Simulation summary

Crystal & Method & d_min(C–Al), adsorbate C to surface Al [angstrom] & Longest C–C bond in the adsorbed species [angstrom] \\
\hline
CH3CH2CH2C on Al-terminated θ-CuAl2(001) & rev-vdW-DF2 & 2.00 & 1.54 \\